First-principles data

When ordered Ba0.25Ca0.75S in Cmmm, no. 65 is calculated with PBEsol+D3(BJ) (remark: doubtful: it includes the strain energy of another functional's geometry), the formation energy is -2.28 eV per atom.

When TaRuNiCu in Pmmm, no. 47 is calculated with DFT-LDA (remark: doubtful: it includes the strain energy of another functional's geometry), the formation energy is -0.21 eV per atom.